Zr₅Zn₃ [#140] was studied in r²SCAN, where its formation energy equals -0.21 eV per atom. KBa₂TeO₆ [#14] was studied in r²SCAN, where its formation energy equals -2.07 eV per atom. Within r²SCAN, La₂SnO₂Se₃ [#62] is found to have a formation energy of -2.29 eV per atom. Within r²SCAN, Y₃TaPd₁₂ [#123] is found to have a formation energy of -0.80 eV per atom.